We ran r²SCAN on AlSb (F-43m) and found that its frequency of the highest phonon mode is 10.3 THz, its directionally averaged slow transverse sound velocity is 2.60 km/s, its orientation-averaged fast shear wave velocity is 2.97 km/s and its angle-averaged longitudinal acoustic (LA) velocity is 4.88 km/s.